Simulation summary

Ti<sub>2</sub>CN in P-3m1, #164 | DFT-LDA | density of states within about 0.4 eV of the Fermi level: 0.279 states/eV per atom
KMnS<sub>2</sub> in C2/c, #15, (001) surface, 4.9 Å film | GGA-PBE | electron affinity: 2.91 eV